Simulation summary

Calculations on KNaO in C2/m with a learned potential, which relaxed it where DFT didn't yield a volume after relaxation with a machine-learning potential only of 17.79 Å³ per atom, a ΔEf (MLIP-only relaxation) of -1.258 eV/atom and an E_hull (ML potential only, no DFT relaxation) of 53 meV atom⁻¹.

Calculations on Ca2In3 in P4/m, No. 83 with the learned potential PET-MAD, at its own relaxed structure and not DFT's yield a volume after relaxation with a machine-learning potential only of 27.34 Å³ per atom, a ΔEf (MLIP-only relaxation) of -0.474 eV/atom and an E_hull (ML potential only, no DFT relaxation) of 108 meV atom⁻¹.

With a learned potential, which relaxed it where DFT didn't, we obtain for Mg5Ni3Mn4O7 in P4/mmm a volume after relaxation with a machine-learning potential only of 10.34 Å³ per atom, a ΔEf (MLIP-only relaxation) of -2.049 eV/atom and an E_hull (ML potential only, no DFT relaxation) of 70 meV atom⁻¹.

With a learned potential, which relaxed it where DFT didn't, we obtain for Na15Mn2O3 in P-3m1, No. 164 a volume after relaxation with a machine-learning potential only of 25.92 Å³ per atom, a ΔEf (MLIP-only relaxation) of -0.547 eV/atom and an E_hull (ML potential only, no DFT relaxation) of 96 meV atom⁻¹.

Calculations on Li4PbO4 (lithium orthoplumbate) in P-43m, No. 215 with a learned potential, which relaxed it where DFT didn't yield a volume after relaxation with a machine-learning potential only of 10.47 Å³ per atom, a ΔEf (MLIP-only relaxation) of -1.761 eV/atom and an E_hull (ML potential only, no DFT relaxation) of 47 meV atom⁻¹.

Calculations on Ba5Cd3 in I4/mcm, No. 140 with the learned potential PET-MAD, at its own relaxed structure and not DFT's yield a volume after relaxation with a machine-learning potential only of 44.05 Å³ per atom, a ΔEf (MLIP-only relaxation) of -0.282 eV/atom and an E_hull (ML potential only, no DFT relaxation) of 0.0 meV atom⁻¹.

With the learned potential PET-MAD, at its own relaxed structure and not DFT's, we obtain for KYTiS4 in Pmma, No. 51 a volume after relaxation with a machine-learning potential only of 26.77 Å³ per atom, a ΔEf (MLIP-only relaxation) of -1.857 eV/atom and an E_hull (ML potential only, no DFT relaxation) of 52 meV atom⁻¹.

Calculations on CuNiSO5 in C2/c, No. 15 with a learned potential, which relaxed it where DFT didn't yield a volume after relaxation with a machine-learning potential only of 10.68 Å³ per atom, a ΔEf (MLIP-only relaxation) of -1.297 eV/atom and an E_hull (ML potential only, no DFT relaxation) of 56 meV atom⁻¹.

With the learned potential PET-MAD, at its own relaxed structure and not DFT's, we obtain for AsTe2 in C2/m, No. 12 a volume after relaxation with a machine-learning potential only of 29.96 Å³ per atom, a ΔEf (MLIP-only relaxation) of 0.039 eV/atom and an E_hull (ML potential only, no DFT relaxation) of 45 meV atom⁻¹.

Calculations on Nb3Fe4Ge4 in Immm, No. 71 with a learned potential, which relaxed it where DFT didn't yield a volume after relaxation with a machine-learning potential only of 14.07 Å³ per atom, a ΔEf (MLIP-only relaxation) of -0.218 eV/atom and an E_hull (ML potential only, no DFT relaxation) of 97 meV atom⁻¹.

With a learned potential, which relaxed it where DFT didn't, we obtain for Mn3Cl5F in P-1, No. 2 a volume after relaxation with a machine-learning potential only of 20.26 Å³ per atom, a ΔEf (MLIP-only relaxation) of -1.862 eV/atom and an E_hull (ML potential only, no DFT relaxation) of 57 meV atom⁻¹.

Calculations on W4BP in P4/nbm, No. 125 with a learned potential, which relaxed it where DFT didn't yield a volume after relaxation with a machine-learning potential only of 13.08 Å³ per atom, a ΔEf (MLIP-only relaxation) of -0.151 eV/atom and an E_hull (ML potential only, no DFT relaxation) of 115 meV atom⁻¹.

Calculations on CrBO3 (chromium borate) in Pnma, No. 62 with a learned potential, which relaxed it where DFT didn't yield a volume after relaxation with a machine-learning potential only of 8.82 Å³ per atom, a ΔEf (MLIP-only relaxation) of -2.491 eV/atom and an E_hull (ML potential only, no DFT relaxation) of 53 meV atom⁻¹.

With the learned potential PET-OMATPES, at its own relaxed structure and not DFT's, we obtain for GdMgPt6 in Fm-3m, No. 225 a volume after relaxation with a machine-learning potential only of 16.44 Å³ per atom, a ΔEf (MLIP-only relaxation) of -0.772 eV/atom and an E_hull (ML potential only, no DFT relaxation) of 52 meV atom⁻¹.

Calculations on Li2VO3Cl in P21/m, No. 11 with a learned potential, which relaxed it where DFT didn't yield a volume after relaxation with a machine-learning potential only of 13.18 Å³ per atom, a ΔEf (MLIP-only relaxation) of -2.334 eV/atom and an E_hull (ML potential only, no DFT relaxation) of 21 meV atom⁻¹.

With a learned potential, which relaxed it where DFT didn't, we obtain for TlAgBaS2 in P-3m1 a volume after relaxation with a machine-learning potential only of 27.30 Å³ per atom, a ΔEf (MLIP-only relaxation) of -1.096 eV/atom and an E_hull (ML potential only, no DFT relaxation) of 27 meV atom⁻¹.

Calculations on Y3Mn5O10 in C2/m, No. 12 with a learned potential, which relaxed it where DFT didn't yield a volume after relaxation with a machine-learning potential only of 11.74 Å³ per atom, a ΔEf (MLIP-only relaxation) of -2.815 eV/atom and an E_hull (ML potential only, no DFT relaxation) of 54 meV atom⁻¹.

With the learned potential PET-OMATPES, at its own relaxed structure and not DFT's, we obtain for AgVO3 (silver metavanadate) in Fddd, No. 70 a volume after relaxation with a machine-learning potential only of 13.80 Å³ per atom, a ΔEf (MLIP-only relaxation) of -1.659 eV/atom and an E_hull (ML potential only, no DFT relaxation) of 140 meV atom⁻¹.

With a learned potential, which relaxed it where DFT didn't, we obtain for Lu2Co2AlSi3 in Cm, No. 8 a volume after relaxation with a machine-learning potential only of 15.22 Å³ per atom, a ΔEf (MLIP-only relaxation) of -0.694 eV/atom and an E_hull (ML potential only, no DFT relaxation) of 53 meV atom⁻¹.

With a learned potential, which relaxed it where DFT didn't, we obtain for Fe3MoN3 in Pm-3m, No. 221 a volume after relaxation with a machine-learning potential only of 10.02 Å³ per atom, a ΔEf (MLIP-only relaxation) of 0.050 eV/atom and an E_hull (ML potential only, no DFT relaxation) of 243 meV atom⁻¹.

With the learned potential PET-OMat, at its own relaxed structure and not DFT's, we obtain for TbRh3Ge4 in R-3m, No. 166 a volume after relaxation with a machine-learning potential only of 18.24 Å³ per atom, a ΔEf (MLIP-only relaxation) of -0.559 eV/atom and an E_hull (ML potential only, no DFT relaxation) of 137 meV atom⁻¹.

Calculations on La7Pd4As6 in P-3m1 with the learned potential PET-MAD, at its own relaxed structure and not DFT's yield a volume after relaxation with a machine-learning potential only of 25.65 Å³ per atom, a ΔEf (MLIP-only relaxation) of -1.452 eV/atom and an E_hull (ML potential only, no DFT relaxation) of 66 meV atom⁻¹.

With the learned potential PET-MAD, at its own relaxed structure and not DFT's, we obtain for Cs4Al3F13 in P4/mmm, No. 123 a volume after relaxation with a machine-learning potential only of 15.97 Å³ per atom, a ΔEf (MLIP-only relaxation) of -3.565 eV/atom and an E_hull (ML potential only, no DFT relaxation) of 42 meV atom⁻¹.

Calculations on TiNb2Ru3As3 in Imm2, No. 44 with the learned potential PET-MAD, at its own relaxed structure and not DFT's yield a volume after relaxation with a machine-learning potential only of 17.44 Å³ per atom, a ΔEf (MLIP-only relaxation) of -0.637 eV/atom and an E_hull (ML potential only, no DFT relaxation) of 27 meV atom⁻¹.

Calculations on Hf3Pt4Ge2 in P-62m with the learned potential PET-MAD, at its own relaxed structure and not DFT's yield a volume after relaxation with a machine-learning potential only of 17.24 Å³ per atom, a ΔEf (MLIP-only relaxation) of -0.963 eV/atom and an E_hull (ML potential only, no DFT relaxation) of 135 meV atom⁻¹.

With a learned potential, which relaxed it where DFT didn't, we obtain for AgTiNbS4 in Imma, No. 74 a volume after relaxation with a machine-learning potential only of 19.47 Å³ per atom, a ΔEf (MLIP-only relaxation) of -0.999 eV/atom and an E_hull (ML potential only, no DFT relaxation) of 120 meV atom⁻¹.

Calculations on BaMgBe4N4 in P4/mcc, No. 124 with a learned potential, which relaxed it where DFT didn't yield a volume after relaxation with a machine-learning potential only of 13.62 Å³ per atom, a ΔEf (MLIP-only relaxation) of -1.024 eV/atom and an E_hull (ML potential only, no DFT relaxation) of 152 meV atom⁻¹.

With the learned potential PET-MAD, at its own relaxed structure and not DFT's, we obtain for KInSb2 in I4/mmm, No. 139 a volume after relaxation with a machine-learning potential only of 34.35 Å³ per atom, a ΔEf (MLIP-only relaxation) of -0.276 eV/atom and an E_hull (ML potential only, no DFT relaxation) of 172 meV atom⁻¹.

With a learned potential, which relaxed it where DFT didn't, we obtain for GeReTe in R-3m, No. 166 a volume after relaxation with a machine-learning potential only of 20.85 Å³ per atom, a ΔEf (MLIP-only relaxation) of 0.166 eV/atom and an E_hull (ML potential only, no DFT relaxation) of 241 meV atom⁻¹.

Calculations on Ca4MnO5 in R3m, No. 160 with a learned potential, which relaxed it where DFT didn't yield a volume after relaxation with a machine-learning potential only of 13.44 Å³ per atom, a ΔEf (MLIP-only relaxation) of -2.999 eV/atom and an E_hull (ML potential only, no DFT relaxation) of 46 meV atom⁻¹.

With a learned potential, which relaxed it where DFT didn't, we obtain for CsRhMo2Te6 in P-1 a volume after relaxation with a machine-learning potential only of 32.58 Å³ per atom, a ΔEf (MLIP-only relaxation) of -0.484 eV/atom and an E_hull (ML potential only, no DFT relaxation) of 37 meV atom⁻¹.

Calculations on K2BiRuO6 in R-3, No. 148 with the learned potential PET-MAD, at its own relaxed structure and not DFT's yield a volume after relaxation with a machine-learning potential only of 15.76 Å³ per atom, a ΔEf (MLIP-only relaxation) of -1.306 eV/atom and an E_hull (ML potential only, no DFT relaxation) of 29 meV atom⁻¹.